* tantalum borate in #141: r²SCAN, of the electrons alone, at long wavelengths index of refraction 2.186, Δn 0.002
* ZnAl$_{10}$O$_{16}$ in #160: r²SCAN, of the electrons alone, at long wavelengths index of refraction 1.743, Δn 0.015
* AlTa2O6 in P21/c: r²SCANh, of the electrons alone, at long wavelengths index of refraction 2.269, Δn 0.313
* Cu$_{2}$Sc$_{2}$O$_{5}$ in #33: HSE06, on the structure from r²SCAN+U, of the electrons alone, at long wavelengths index of refraction 2.087, Δn 0.087
* HgTeO4 in P2/c: HSEsol, of the electrons alone, at long wavelengths index of refraction 1.965, Δn 0.218
* cadmium aluminate in #148: r²SCAN0, of the electrons alone, at long wavelengths index of refraction 1.647, Δn 0.024
* Ca2FeNbO6 in P21/c: HSE06, on the structure from r²SCAN, of the electrons alone, at long wavelengths index of refraction 2.179, Δn 0.018
* CdSiN2 in I-42d: r²SCAN, of the electrons alone, at long wavelengths index of refraction 2.313, Δn 0.063
* Sr$_{3}$Ga$_{4}$O$_{9}$ in #35: r²SCAN0, of the electrons alone, at long wavelengths index of refraction 1.733, Δn 0.002
* Li$_{2}$MnSnSe$_{4}$ in #7: PBEsol+U, on the structure from r²SCAN, of the electrons alone, at long wavelengths index of refraction 2.402, Δn 0.072